1. monoclinic HfO2 [P21/c], Ru dopant on a Hf site, charge 0, spin 1, about C1 symmetry, nucleus: O with 1 Ru at 2.11 Å and 3 Hf at 2.15 to 2.27 Å, 2.11 Å from the atom with the most spin: PBEsol on HSE06 geometries isotropic hyperfine parameter a for ¹⁷O -5.62 MHz, ¹⁷O axial hyperfine parameter b with A∥ = a + 2b 2.45 MHz, ¹⁷O quadrupole coupling constant -2.69 MHz, net spin within the atom's Voronoi cell 0.057 electrons
2. densified vitreous SiO2, reaction Si-O + HF → Si-F + H-O of one molecule with one Si-O bond, at one 1.63 Å bond picked as typical, with the attacked Si bonded to 4 O, and the leaving O to 2 Si at an angle of 131° to the bond: r²SCAN+rVV10 (remark: this method missed its lab check on reaction energies; the glass is a bond-switching model) Gibbs free energy of reaction at 25 °C with each gas at 1 bar 0.83 eV, Gibbs free energy of reaction at 400 °C with each gas at 1 bar 1.38 eV, Gibbs free energy of reaction at 900 °C with each gas at 1 bar 2.08 eV
3. HfZrO4 [Pc], Mn on Hf's site, net spin 4 μB at charge -1 and 5 μB at charge -2: HISS + one-dimensional multiphonon theory with HSE06 coupling (remark: the host also self-traps holes; from an extrapolated curve; other routes probably dominate; depends on where the coupling is taken; such values missed their lab check badly, and real capture can be far faster) direct NMP hole capture cross section, 300 K, charge state -2 6.8e-19 cm²
4. Si(100)-(2×1) with H-Si-Si-H surface dimers (one H per dimer atom), MoCl5 adsorbed on a full inhibitor layer of butylphosphonic acid (bound by BuPO3H2 + H* → PC4H10O3* + H2; 5.1 per nm²), 1.18 nm² cell: r²SCAN+rVV10 (remark: not checked against measurements) adsorption energy for molecular (undissociated) adsorption, negative if favourable -0.64 eV